Computed values

Q: What does DFT (PBE) give for tetragonal Pt3Cr4Ge in I4/mmm?
A: The mean atomic volume is 14.3 Å³ per atom.